1. isolated Cu adatom on Cu(111) with 0.25 ML of Au substituted into the surface layer: r²SCAN+rVV10 (remark: the added element's arrangement is assumed) d(ad–Cu), shortest, most stable site 2.36 Å, adsorption height at the most stable site, measured from the clean surface's topmost atom 1.57 Å, Bader charge at the preferred adsorption site 0.12 e, abs(m<sub>s</sub>) of the adatom from Hirshfeld partitioning, lowest-energy adsorption site 0.00 Bohr magnetons